formula	space group	functional	orientation-averaged electron mobility at 300 K [cm² V⁻¹ s⁻¹]	μe,ab (300 K) [cm² V⁻¹ s⁻¹]	c-axis electron mobility at 300 K [cm² V⁻¹ s⁻¹]
KRhSe2	R-3m	PBEsol on HSE06 bands + spin-orbit coupling	225.4	281.8	112.5